DFT results

monoclinic Ba1 Hf1 La2 O6 (P21/c) by WC (remark: doubtful) -> hole mass (harmonic mean over directions) 2.977 m_e
rhombohedral Bi2Se3, isolated sheet, 3 layers by PBE+D3(BJ) (remark: doubtful) -> hole mass (harmonic mean over directions) 1.867 m_e